With r2SCAN+rVV10, we obtain for Sr-doped polar orthorhombic ZrO2 (Pca2₁) with Sr on 6.25% of cation sites and charge-compensating vacancies on 3.12% of O sites (epitaxially strained to the (001) plane of the polar phase at -2% biaxial strain, in its own lowest-energy orientation, single Zr30Sr2O62 SQS) a volume per cation site of 34.25 Å³ and a mean in-plane stress (positive if tensile) of -1.4 GPa.
With r2SCAN+rVV10, we obtain for polar orthorhombic (Pca21) ZrO2 with Sr on 3.12% of the cation sites and Ta on 6.25% of the cation sites (stress-free, one quasi-random Zr29Ta2SrO64 cell, uniform polarization reversal through the tetragonal structure) a volume per cation site (at the transition state) of 34.17 Å³ and a calculated band gap (at the transition state) of 4.29 eV.
With r2SCAN+rVV10, we obtain for Sr-doped polar orthorhombic Hf0.5Zr0.5O2 (Pca2₁) with Sr on 3.12% of cation sites and charge-compensating vacancies on 1.56% of O sites (+1% biaxially strained (001) film, disorder represented by a single Zr16Hf15SrO63 SQS, concerted polarization flip along the tetragonal pathway) a volume per cation site (at the transition state) of 34.31 Å³ and a calculated band gap (at the transition state) of 4.24 eV.
Calculations on wurtzite GaN co-doped with Ca (8.33% of cation sites) and Si (8.33% of cation sites) ((0001) film with εxx = εyy = +2% in the film plane, one Ga40Ca4Si4N48 SQS supercell, all dipoles reversed together via the layered hexagonal structure) with r2SCAN+rVV10 yield a volume per cation site (at the transition state) of 22.20 Å³, a c/a ratio (at the transition state) of 1.473 and a calculated band gap (at the transition state) of 1.91 eV.